Calculated properties

Calculations on chlorine interstitial at the NiGe(010)/Ge(001) interface (1.55×10¹⁴ per cm²) with r²SCAN (remark: another sort of site lies lower; a nearly equal site gives another shift; a lone dopant may differ; an idealized interface; this method failed its lab check) yield an interstitial energy in the germanium interior with respect to the main interface site of 1.71 eV, a ΔE (main interface site → interfacial interstitial site) of 0.00 eV, an energy with respect to the main interfacial site when replacing Ge in the first atomic layer of germanium of -0.77 eV, an interstitial site energy in the bulk-like region of NiGe, referenced to the main interfacial site of 2.86 eV and a relative energy (Ge site in bulk-like NiGe vs. main interface site) of 1.12 eV.

With r²SCAN, we obtain for N substituting for Ge at the NiGe(101)/Ge(111) interface (1.79×10¹⁴ per cm²) (remark: another sort of site lies lower; an idealized interface; this method failed its lab check) a ΔE (main interface site → interfacial interstitial site) of -0.05 eV, an interface Ni-site substitution energy relative to the main interface site of 0.04 eV, a relative energy (Ni site in bulk-like NiGe vs. main interface site) of 1.10 eV and a relative energy (Ge site in bulk-like NiGe vs. main interface site) of 1.97 eV.

With r²SCAN, we obtain for P substituting for Ge or Si at the interface of Ge grown on Si$_{0.25}$Ge$_{0.75}$(001) (1.59×10¹⁴ per cm²) (remark: the alloy is an ordered stand-in) a relative energy E$_{rel}$ at the germanium site in the 1st atomic plane of Si$_{0.25}$Ge$_{0.75}$ (main interface site taken as zero) of 0.03 eV and a relative energy E$_{rel}$ on an interior Ge lattice site (main interface site taken as zero) of 0.09 eV.

With r²SCAN, we obtain for C replacing Si at the interface between Si(111) and SiO$_2$, graded interface structure (1.95×10¹⁴ per cm²) (remark: energies inside the oxide are probably several eV too high; an idealized interface; this method failed its lab check) a relative energy (O site in bulk-like SiO$_2$ vs. main interface site) of 3.04 eV.

Calculations on Li as an interstitial at the interface of Si0.5Ge0.5 on Si(111) (1.95×10¹⁴ per cm²) with r²SCAN (remark: the alloy is an ordered stand-in) yield an interstitial energy in the silicon interior with respect to the main interface site of 0.03 eV, a ΔE (main interface site → interfacial interstitial site) of 0.00 eV and an interstitial site energy in the bulk-like region of Si$_{0.5}$Ge$_{0.5}$, referenced to the main interfacial site of -0.01 eV.

Calculations on fluorine interstitial defect at the junction of C49-TiSi$_2$(010) with silicon (001) (1.69×10¹⁴ per cm²) with HSE06 (remark: another sort of site lies lower; the contact is strongly strained; this method puts another site lower; a lone dopant may differ; an idealized interface; the same calculation in r2SCAN failed its lab check) yield an interstitial energy in the silicon interior with respect to the main interface site of 1.72 eV, a ΔE (main interface site → interfacial interstitial site) of -0.22 eV, a dopant energy at an Si lattice site in layer 1 of C49-TiSi$_2$, with the main interface site as zero of -0.33 eV and an energy cost of moving the impurity from the main interface site to an interstitial site in bulk C49-TiSi$_2$ of 3.82 eV.

Calculations on S substituting for Si at the TiSi(010)/Si(110) interface (1.59×10¹⁴ per cm²) with r²SCAN (remark: the contact is strongly strained; an idealized interface; this method failed its lab check) yield a relative energy (Si site in bulk-like TiSi vs. main interface site) of 0.95 eV.

With r²SCAN, we obtain for As in place of Si at the interface of Al(001) on Si(001) (1.69×10¹⁴ per cm²) (remark: the contact is strongly strained; a lone dopant may differ; an idealized interface; this method failed its lab check) a relative energy E$_{rel}$ on an interior Si lattice site (main interface site taken as zero) of 1.39 eV, an E(Si site, 6th atomic layer of Si) − E(main interface site) of 1.18 eV, an energy for Si-site substitution in the third atomic layer of Si with respect to the main interfacial site of 0.83 eV, an energy at the substitutional site in the second Si atomic layer relative to the main interface site of 0.77 eV, an energy with respect to the main interfacial site when replacing Si in the first atomic layer of silicon of 0.00 eV and a relative energy E$_{rel}$ on an interior Al lattice site (main interface site taken as zero) of 1.49 eV.

With r²SCAN, we obtain for sulfur replacing silicon at the interface between NiSi$_2$(001) and Si(001) (1.69×10¹⁴ per cm²) (remark: a lone dopant may differ; an idealized interface; this method failed its lab check) an energy for Si-site substitution in the second NiSi$_2$ atomic layer with respect to the main interfacial site of 0.00 eV and a relative energy (Si site in bulk-like NiSi$_2$ vs. main interface site) of 0.64 eV.

With r²SCAN, we obtain for Sn replacing Ge or Si at the interface between Ge and the Si(111) substrate (1.95×10¹⁴ per cm²) a relative energy E$_{rel}$ on an interior Si lattice site (main interface site taken as zero) of 0.06 eV, an E(Si site, 6th atomic layer of Si) − E(main interface site) of 0.06 eV, an energy for Si-site substitution in the third atomic layer of Si with respect to the main interfacial site of 0.06 eV, an energy at the substitutional site in the second Si atomic layer relative to the main interface site of 0.07 eV, an energy with respect to the main interfacial site when replacing Si in the first atomic layer of silicon of 0.00 eV and an energy at the substitutional site in the second Ge atomic layer relative to the main interface site of 0.07 eV.

Calculations on H as an interstitial at the interface of SiO2 on Si(001), graded model (1.69×10¹⁴ per cm²) with r²SCAN (remark: another sort of site lies lower; energies inside the oxide are probably several eV too high; a lone dopant may differ; an idealized interface; this method failed its lab check) yield an interstitial energy in the silicon interior with respect to the main interface site of 0.40 eV, a ΔE (main interface site → interfacial interstitial site) of 0.00 eV, an interface O-site substitution energy relative to the main interface site of -0.27 eV and an interstitial site energy in the bulk-like region of SiO$_2$, referenced to the main interfacial site of 0.99 eV.

Calculations on Ga- or In-site Cd at the In$_{0.25}$Ga$_{0.75}$As-on-GaAs(001) interface (1.56×10¹⁴ per cm²) with r²SCAN yield a relative energy (Ga site in bulk-like In$_{0.25}$Ga$_{0.75}$As vs. main interface site) of -0.06 eV.

With r²SCAN, we obtain for the AlN/GaN(0001) heterojunction with an interfacial Bi_N defect (2.85×10¹⁴ per cm²) a relative energy (N site in bulk-like GaN vs. main interface site) of -0.01 eV, a relative energy (N-site substitution in the 6th GaN atomic layer vs. main interfacial site) of 0.00 eV, an energy with respect to the main interfacial site when substituting for nitrogen in the fourth atomic layer of GaN of 0.00 eV, an energy for N-site substitution in the second GaN atomic layer with respect to the main interfacial site of 0.01 eV and a relative energy (N site in bulk-like AlN vs. main interface site) of 2.09 eV.

With r²SCAN, we obtain for C substituting for Ge or Si at the interface between Si$_{0.5}$Ge$_{0.5}$ and the Ge(001) substrate (1.55×10¹⁴ per cm²) (remark: the alloy is an ordered stand-in) a relative energy E$_{rel}$ on an interior Ge lattice site (main interface site taken as zero) of 0.22 eV, an E(Ge site, 6th atomic layer of Ge) − E(main interface site) of 0.22 eV, an energy for Ge-site substitution in the third atomic layer of Ge with respect to the main interfacial site of 0.20 eV, an energy with respect to the main interfacial site when replacing Ge in the first atomic layer of germanium of 0.07 eV, a relative energy E$_{rel}$ at the silicon site in the 1st atomic plane of Si$_{0.5}$Ge$_{0.5}$ (main interface site taken as zero) of 0.12 eV and an energy for Ge-site substitution in the second Si$_{0.5}$Ge$_{0.5}$ atomic layer with respect to the main interfacial site of 0.07 eV.

With HSE06, we obtain for CoSi$_2$(001)/Si(001) interface with 1/2 ML of Co and Ga substituted for Si (1.69×10¹⁴ per cm²) (remark: the contact is strongly strained; an idealized interface; the same calculation in r2SCAN failed its lab check) a relative energy E$_{rel}$ on an interior Si lattice site (main interface site taken as zero) of 0.88 eV, an energy for Si-site substitution in the third atomic layer of Si with respect to the main interfacial site of 0.55 eV, an energy for Si-site substitution in the second CoSi$_2$ atomic layer with respect to the main interfacial site of 0.00 eV and a relative energy (Si site in bulk-like CoSi$_2$ vs. main interface site) of 0.53 eV.

Calculations on Sb in place of Si at the interface of Sc3Si5(11-20) on Si(001) (1.12×10¹⁴ per cm²) with r²SCAN (remark: an idealized interface; this method failed its lab check) yield a relative energy (Si site in bulk-like Sc$_3$Si$_5$ vs. main interface site) of 0.48 eV.

Calculations on Sn_Si at the C54-TiSi$_2$(111)/Si(001) interface (1.12×10¹⁴ per cm²) with HSE06 (remark: an idealized interface; the same calculation in r2SCAN failed its lab check) yield a relative energy E$_{rel}$ on an interior Si lattice site (main interface site taken as zero) of 0.48 eV, an energy for Si-site substitution in the third atomic layer of Si with respect to the main interfacial site of 0.26 eV, an energy at the substitutional site in the second Si atomic layer relative to the main interface site of 0.00 eV and a relative substitution energy, Si site, C54-TiSi$_2$ bulk, vs. main interface site of 1.30 eV.

Calculations on In substituting for Si at the Al(001)/Si(001) interface (1.69×10¹⁴ per cm²) with r²SCAN (remark: another sort of site lies lower; the contact is strongly strained; a lone dopant may differ; an idealized interface; this method failed its lab check) yield a relative energy E$_{rel}$ on an interior Al lattice site (main interface site taken as zero) of 0.60 eV.

With HSE06, we obtain for Ge- or Si-site Sb at the SiO$_2$-on-Si$_{0.5}$Ge$_{0.5}$(001) interface (1.62×10¹⁴ per cm²) (remark: a nearly equal site gives another shift; energies inside the oxide are probably several eV too high; an idealized interface; this method failed its lab check) a relative energy (Ge site in bulk-like Si$_{0.5}$Ge$_{0.5}$ vs. main interface site) of -0.15 eV, a relative energy (substituting for Ge in atomic layer 3 of Si$_{0.5}$Ge$_{0.5}$, vs. main interface site) of 0.00 eV and a relative energy (Si site in bulk-like SiO$_2$ vs. main interface site) of 5.12 eV.

Calculations on lead occupying Ge or Si lattice sites at the interface of Si$_{0.5}$Ge$_{0.5}$ on (110)-oriented silicon (1.19×10¹⁴ per cm²) with HSE06 (remark: the alloy is an ordered stand-in) yield a relative energy E$_{rel}$ on an interior Si lattice site (main interface site taken as zero) of 0.01 eV, an energy for Si-site substitution in the third atomic layer of Si with respect to the main interfacial site of 0.00 eV, an energy with respect to the main interfacial site when replacing Si in the first atomic layer of silicon of 0.00 eV and a relative energy (Si site in bulk-like Si$_{0.5}$Ge$_{0.5}$ vs. main interface site) of 0.02 eV.

With HSE06, we obtain for C_N at the HfN(111)/GaN(0001) interface (2.85×10¹⁴ per cm²) (remark: a lone dopant may differ; an idealized interface; the same calculation in r2SCAN failed its lab check on Si and Ge) a relative energy (N site in bulk-like GaN vs. main interface site) of 2.28 eV, an energy with respect to the main interfacial site when substituting for nitrogen in the fourth atomic layer of GaN of 1.77 eV, a relative energy (substituting for N in atomic layer 3 of HfN, vs. main interface site) of 0.00 eV and a relative energy (N site in bulk-like HfN vs. main interface site) of -0.32 eV.

Calculations on Ge substituting for Si at the Ti$_5$Si$_3$(0001)/Si(111) interface (1.95×10¹⁴ per cm²) with HSE06 (remark: another sort of site lies lower; the contact is strongly strained; an idealized interface; the same calculation in r2SCAN failed its lab check) yield a relative energy E$_{rel}$ on an interior Si lattice site (main interface site taken as zero) of 0.11 eV, an energy for Si-site substitution in the third atomic layer of Si with respect to the main interfacial site of 0.08 eV, an energy at the substitutional site in the second Si atomic layer relative to the main interface site of 0.00 eV, a ΔE (main interface site → interfacial interstitial site) of -0.30 eV and a relative energy (Si site in bulk-like Ti$_5$Si$_3$ vs. main interface site) of 0.15 eV.

Calculations on interstitial F at the Si$_{0.5}$Ge$_{0.5}$/Si(110) interface (1.19×10¹⁴ per cm²) with r²SCAN (remark: the alloy is an ordered stand-in) yield an interstitial energy in the silicon interior with respect to the main interface site of 0.05 eV, a ΔE (main interface site → interfacial interstitial site) of 0.00 eV and an interstitial site energy in the bulk-like region of Si$_{0.5}$Ge$_{0.5}$, referenced to the main interfacial site of -0.01 eV.

With HSE06, we obtain for Se substituting for Si at the MoSi$_2$(110)/Si(001) interface (1.12×10¹⁴ per cm²) (remark: an idealized interface; the same calculation in r2SCAN failed its lab check) a relative energy E$_{rel}$ on an interior Si lattice site (main interface site taken as zero) of 2.30 eV, an energy for Si-site substitution in the third atomic layer of Si with respect to the main interfacial site of 0.00 eV and a relative energy (Si site in bulk-like MoSi$_2$ vs. main interface site) of 2.88 eV.

Calculations on SiO$_2$/Si(001) interface with In substituted for Si, modeled with a dimer (1.69×10¹⁴ per cm²) with r²SCAN (remark: a nearly equal site gives another shift; energies inside the insulator are largely the cost of charging the slab; an idealized interface; this method failed its lab check) yield a relative energy E$_{rel}$ on an interior Si lattice site (main interface site taken as zero) of 0.15 eV, an E(Si site, 6th atomic layer of Si) − E(main interface site) of 0.11 eV, an energy for Si-site substitution in the third atomic layer of Si with respect to the main interfacial site of 0.00 eV, an energy at the substitutional site in the second Si atomic layer relative to the main interface site of 0.04 eV, an energy with respect to the main interfacial site when replacing Si in the first atomic layer of silicon of 0.47 eV and a relative energy (Si site in bulk-like SiO$_2$ vs. main interface site) of 5.48 eV.

With r²SCAN, we obtain for Pb replacing Ge or Si at the interface between Ge and the Si(110) substrate (1.59×10¹⁴ per cm²) a relative energy E$_{rel}$ on an interior Si lattice site (main interface site taken as zero) of 0.00 eV, an E(Si site, 5th atomic layer of Si) − E(main interface site) of 0.00 eV, an energy for Si-site substitution in the third atomic layer of Si with respect to the main interfacial site of 0.00 eV, an energy at the substitutional site in the second Si atomic layer relative to the main interface site of 0.03 eV, an energy with respect to the main interfacial site when replacing Si in the first atomic layer of silicon of 0.03 eV and an energy with respect to the main interfacial site when replacing Ge in the first atomic layer of germanium of 0.01 eV.

Calculations on Al- or Ga-site Mn at the AlAs-on-GaAs(001) interface (1.56×10¹⁴ per cm²) with HSE06 yield a relative energy (Ga site in bulk-like GaAs vs. main interface site) of -0.03 eV, an energy with respect to the main interfacial site when substituting for gallium in the fourth atomic layer of GaAs of 0.00 eV, an energy for Ga-site substitution in the second GaAs atomic layer with respect to the main interfacial site of 0.02 eV and a relative energy (Al site in bulk-like AlAs vs. main interface site) of 0.09 eV.

With r²SCAN, we obtain for As- or P-site N at the In$_{0.5}$Al$_{0.5}$As-on-InP(001) interface (1.43×10¹⁴ per cm²) a relative energy (P site in bulk-like InP vs. main interface site) of 0.32 eV, a relative energy (P-site substitution in the 6th InP atomic layer vs. main interfacial site) of 0.32 eV, an energy with respect to the main interfacial site when substituting for phosphorus in the fourth atomic layer of InP of 0.31 eV, an energy for P-site substitution in the second InP atomic layer with respect to the main interfacial site of 0.33 eV, a relative energy E$_{rel}$ at the arsenic site in the 1st atomic plane of In$_{0.5}$Al$_{0.5}$As (main interface site taken as zero) of 0.00 eV and a relative energy (As site in bulk-like In$_{0.5}$Al$_{0.5}$As vs. main interface site) of -0.23 eV.

Calculations on B substituting for Si at the ZrSi(001)/Si(111) interface (1.95×10¹⁴ per cm²) with r²SCAN (remark: a nearly equal site gives another shift; the contact is strongly strained; a lone dopant may differ; an idealized interface; this method failed its lab check) yield a relative energy E$_{rel}$ on an interior Si lattice site (main interface site taken as zero) of 0.69 eV, an E(Si site, 6th atomic layer of Si) − E(main interface site) of 0.54 eV, an energy for Si-site substitution in the third atomic layer of Si with respect to the main interfacial site of 0.32 eV, an energy at the substitutional site in the second Si atomic layer relative to the main interface site of 0.00 eV, an energy with respect to the main interfacial site when replacing Si in the first atomic layer of silicon of 0.14 eV and a relative energy E$_{rel}$ at the silicon site in the 1st atomic plane of ZrSi (main interface site taken as zero) of 0.03 eV.

With HSE06, we obtain for oxygen interstitial at the TiSi(010)/Si(110) interface (1.59×10¹⁴ per cm²) (remark: a nearly equal site gives another shift; the contact is strongly strained; an idealized interface; the same calculation in r2SCAN failed its lab check) an interstitial energy in the silicon interior with respect to the main interface site of 0.45 eV, a ΔE (main interface site → interfacial interstitial site) of 0.00 eV and an interstitial site energy in the bulk-like region of TiSi, referenced to the main interfacial site of 1.93 eV.

Calculations on Se substituting for P at the Au(001)/InP(001) interface (1.43×10¹⁴ per cm²) with r²SCAN (remark: a lone dopant may differ; an idealized interface; this method failed its lab check on Si and Ge) yield a relative energy (P site in bulk-like InP vs. main interface site) of 0.81 eV, a relative energy (P-site substitution in the 6th InP atomic layer vs. main interfacial site) of 0.54 eV, an energy with respect to the main interfacial site when substituting for phosphorus in the fourth atomic layer of InP of 0.32 eV and an energy for P-site substitution in the second InP atomic layer with respect to the main interfacial site of 0.00 eV.

With HSE06, we obtain for boron replacing silicon at the interface between TiN(001) and Si(001) (1.35×10¹⁴ per cm²) (remark: an idealized interface; the same calculation in r2SCAN failed its lab check) a relative energy E$_{rel}$ on an interior Si lattice site (main interface site taken as zero) of 0.71 eV, an energy for Si-site substitution in the third atomic layer of Si with respect to the main interfacial site of 0.19 eV, an energy at the substitutional site in the second Si atomic layer relative to the main interface site of 0.00 eV and an energy with respect to the main interfacial site when replacing Si in the first atomic layer of silicon of 0.11 eV.